Q: What does r²SCAN+rVV10 with HSE06 band edges give for Fm-3m LaSb(100) on P2/c MgWO4(11-1) (remark: this method failed a lab check: a barrier's change between two metals on one substrate)?
A: The Ec − EF at the interface is 0.31 eV and the EF − Ev at the interface is 4.50 eV.

Task: estimate the r²SCAN with HSE06 band edges result for the AlN (0001)/ZrGa2 interface (remark: this method failed its lab check).
Answer: Ec − EF at the interface 2.30 eV and EF − Ev at the interface 3.31 eV

Task: estimate the r²SCAN+rVV10 with HSE06 band edges result for the orthorhombic ZrGe2 (001)/TiSi2-type RuAl2 (111) interface (remark: this method failed a lab check: a barrier's change between two metals on one substrate).
Answer: Ec − EF at the interface 0.89 eV and EF − Ev at the interface -0.30 eV

Task: estimate the r²SCAN+rVV10 with HSE06 band edges result for P4/mbm Nb3Si2(110) on F-43m GaAs(110) (remark: this method failed a lab check: a barrier's change between two metals on one substrate).
Answer: Ec − EF at the interface 0.72 eV and EF − Ev at the interface 0.59 eV

Q: What does r²SCAN with HSE06 band edges give for the β-Ga2O3 (100)/EuSi2 interface (remark: this method failed its lab check)?
A: The Ec − EF at the interface is 0.08 eV and the EF − Ev at the interface is 4.11 eV.

Q: What does r²SCAN with HSE06 band edges give for the Si (111)/RhSi interface, with Mg segregation (remark: this method failed its lab check)?
A: The Ec − EF at the interface is 0.70 eV and the EF − Ev at the interface is 0.42 eV.

Task: estimate the r²SCAN with hybrid band edges result for amorphous Dy2Hf2O7/GaN (remark: a learned potential made the glass; this method failed a lab check: barrier for electrons; 4f levels left out).
Answer: CBO (Dy2Hf2O7 relative to GaN) 1.785 eV

Task: estimate the r²SCAN with HSE06 band edges result for the 3C-SiC (001)/PdSn4 interface (remark: this method failed its lab check).
Answer: Ec − EF at the interface 0.60 eV and EF − Ev at the interface 1.62 eV

Task: estimate the r²SCAN with HSE06 band edges result for the AlSb (001)/RhGe interface (remark: this method failed a lab check: a barrier's change between two contacts on one III–V crystal; this method failed a lab check: a barrier's change between two nitrides or other such compounds on Si or Ge).
Answer: Ec − EF at the interface 0.95 eV and EF − Ev at the interface 0.62 eV

Task: estimate the r²SCAN+rVV10 with HSE06 band edges result for the Co (0001)/HfO2 (100) (polar orthorhombic hafnia structure) interface.
Answer: Ec − EF at the interface 2.05 eV

Task: estimate the r²SCAN with HSE06 band edges result for the AlAs (110)/Ho interface (remark: this method failed a lab check: a barrier's change between two contacts on one III–V crystal; this method failed a lab check: a barrier's change between two nitrides or other such compounds on Si or Ge; 4f levels left out).
Answer: Ec − EF at the interface 0.80 eV and EF − Ev at the interface 1.19 eV

Task: estimate the r²SCAN with HSE06 band edges result for LaPt5 on GaAs(001) (remark: this method failed its lab check).
Answer: Ec − EF at the interface 0.68 eV and EF − Ev at the interface 0.55 eV